Within r²SCAN, Ni7Rh8Al [P-42m] is found to have a net magnetic moment μ of 0.6 μB/atom.